ZrTiCr2Ge2 (I4mm) was studied in PBEsol+DMFT at 600 K with a fixed double counting, paramagnetic, where its DMFT bandgap Eg in the PM phase equals 0.0 eV, its DMFT mass renormalization equals 2.37, its DMFT Sommerfeld coefficient per mole of formula units equals 44.5 mJ/(mol K²), its DMFT instantaneous local magnetic moment equals 2.55 μB and its DMFT persistent local moment equals 1.53 μB.